Calculated properties

Crystal & Case & Functional & r_min(Ag-Ag) within the cluster [angstrom] & d_min(Co_surf) [angstrom] & Overall charge state of the cluster from Bader charge analysis [e] & Cluster net spin magnetic moment from Hirshfeld analysis [μ_B] & Adhesion energy from a single-point free-cluster reference at the supported geometry (positive if bound) [eV] \\
\hline
Ag_3 cluster on clean Si-Co-Si-trilayer-terminated CoSi2(111) & energetically preferred flat adsorption geometry & r²SCAN+rVV10 & 2.84 & 2.50 & 0.09 & 0.0 & 6.90 \\